## MgCd2Se2Te(11-20) (space group No. 156), 4.4 Å slab
WC results
ionization potential: 5.90 eV